Simulation summary

We ran r²SCAN on a sheet of LiNH2O3 in P21/c (2 layers) and found that its IP is 5.96 eV.
When the (11-20) Li2BiNbO6 surface in R-3, no. 148 (10.3 Å thick film) is calculated with vdW-DF-cx, the IP is 7.15 eV.
We ran RPBE on the (100) RuSeTe surface in Pmn21, no. 31 (9.9 Å thick film) and found that its IP is 4.58 eV.
We ran r2SCAN+D3(BJ) on the (110) zinc-blende boron phosphide surface in F-43m, no. 216 (9.6 Å thick film) and found that its IP is 5.78 eV.